[MACE-MPA-0 (machine-learned potential)] MgZnSe2 (space group P3m1), -1% uniaxial strain along [1-100]: energy relative to the unstrained structure = 0.447 meV per atom, stress along the uniaxial loading direction (positive for tension) = -0.558 GPa
[MACE-MPA-0 (machine-learned potential)] GaAl2P3 (space group I-4m2), biaxial ε_∥ = +2%, (100) plane: energy relative to the unstrained structure = 9.066 meV per atom, mean in-plane stress σ_∥ (positive = tensile) = 3.454 GPa
[DFT-PBE] SrAl2TiO6 (space group Imm2), -2% biaxial strain in the (010) plane: energy relative to the unstrained structure = 8.523 meV per atom, mean in-plane stress σ_∥ (positive = tensile) = -6.429 GPa
[GFN1-xTB (tight binding)] molybdenum sulfoselenide (space group P-3m1), biaxial ε_∥ = +2.4%, (0001) plane (remark: doubtful: it relaxed to a cell whose proportions differ from the given one's by over 8%): energy relative to the unstrained structure = 11.16 meV per atom, mean in-plane stress σ_∥ (positive = tensile) = 3.744 GPa